{"formula": "dimolybdenum carbide", "sg": "Pbcn", "case": "vacancy-mediated Sb diffusion, on Mo's site, paired with a vacancy of Mo, axes a < c < b", "xc": "r²SCAN", "remark": "this method missed its lab check", "activation energy for diffusion with a frozen-in vacancy concentration [eV]": 2.01}